Simulation summary

Task: estimate the r2SCAN+SOC result for Sr4Pt2Cd6Al7Ga in I-42m (remark: doubtful: it includes the strain energy of another functional's geometry).
Answer: energy of mixing from Sr2PtCd3Ga4 and Sr2PtCd3Al4 in the P-4m2 structure -0.806 meV/atom

Task: estimate the r2SCAN meta-GGA result for Sr4Pt2Cd6Al5Ga3 in Fmm2 (remark: doubtful).
Answer: energy of mixing from Sr2PtCd3Ga4 and Sr2PtCd3Al4 in the P-4m2 structure -4.342 meV/atom